DFT results

1. SrAuZn2Ga (Imm2): DFT-r2SCAN shortest Zn–Ga bond length 2.55 Å, shortest Au–Ga bond length 2.59 Å, shortest Sr–Au bond length 3.40 Å
2. YbCu4Ag (F-43m): DFT-r2SCAN elastic constant C11 164 GPa, elastic constant C12 83.2 GPa, elastic constant C44 39.8 GPa
3. Sc2NbRh5B2 (P4/mbm): DFT-r2SCAN 3d-projected local density of states at the Fermi level per eV per scandium atom 0.23, 4d-projected local density of states at the Fermi level per eV per niobium atom 0.63, 4d-projected local density of states at the Fermi level per eV per rhodium atom 0.34, 2p-projected local density of states at the Fermi level per eV per boron atom 0.16
4. Ca2Y2Pt3 (R-3m): DFT-r2SCAN elastic constant C11 121 GPa, elastic constant C12 58.1 GPa, elastic constant C13 52.2 GPa, elastic constant C33 88.2 GPa, elastic constant C44 38.4 GPa, elastic constant C14 8.9 GPa
5. CaSc2In9 (P4/mmm): DFT-r2SCAN shear modulus 24.9 GPa, elastic modulus (E) 64.9 GPa, negative ratio of transverse to axial strain 0.30, density 6.82 g/cm3, bulk modulus under hydrostatic loading 54.7 GPa, AU 0.02
6. Cs2ZnI2Br2 (Ama2): r2SCAN+rVV10 E_above_hull 17 meV per atom, cohesion energy 2.81 eV/atom, density 4.17 g/cm3, heat of formation with spin-orbit effects included -1.497 eV/atom
7. Y6CSe5 (C2/m): DFT-r2SCAN ε′(633 nm) -0.08, imaginary part of the relative permittivity at 633 nm 3.0
8. C22H16N2O14 (P-1): r2SCAN+rVV10 N 2p orbital occupancy per atom 2.2, mean energy of the filled nitrogen 2p states measured from the valence band edge -6.74 eV
9. Nb5GaP2 (I4/mcm): DFT-r2SCAN elastic constant C11 336 GPa, elastic constant C12 129 GPa, elastic constant C13 119 GPa, elastic constant C33 346 GPa, elastic constant C44 120 GPa, elastic constant C66 113 GPa
10. Ca5AgSn4 (P4/mmm): DFT-r2SCAN imaginary part of the interband dielectric function at 0.5 eV 43, imaginary part of the interband dielectric function at 0.75 eV 30, imaginary part of the interband dielectric function at 1 eV 24, imaginary part of the interband dielectric function at 1.25 eV 22, imaginary part of the interband dielectric function at 1.5 eV 14, imaginary part of the interband dielectric function at 2 eV 8.3
11. ScPd5 (Cmmm): DFT-r2SCAN formation energy per atom -0.6 eV/atom
12. Ba2Ag5AmS6 (C2/m): DFT-r2SCAN 4d-projected local density of states at the Fermi level per eV per silver atom 0.018, 5d-projected local density of states at the Fermi level per eV per barium atom 0.016, 6d-projected local density of states at the Fermi level per eV per americium atom 0.005, 5f-projected local density of states at the Fermi level per eV per americium atom 1.44, 3p-projected local density of states at the Fermi level per eV per sulfur atom 0.080